First-principles data

Within r2SCAN+rVV10 shifted to the HSE06 gap, monoclinic TcPb2Br8 in C2/m is found to have a long-wavelength index of refraction of 2.30, an electronic dielectric constant of 5.27, a real part of the complex refractive index at 589 nm of 2.76, a static electronic birefringence of 0.211, an optical birefringence at 589 nm of 0.800 and a direct absorption onset at α = 1 μm⁻¹ of 2.24 eV.

monoclinic TiCrO4 in C2/m was studied in r2SCAN+U shifted to the HSE06 gap, where its long-wavelength index of refraction equals 2.41, its electronic dielectric constant equals 5.83, its real part of the complex refractive index at 589 nm equals 2.78, its static electronic birefringence equals 0.345, its optical birefringence at 589 nm equals 0.580 and its direct absorption onset at α = 1 μm⁻¹ equals 2.24 eV.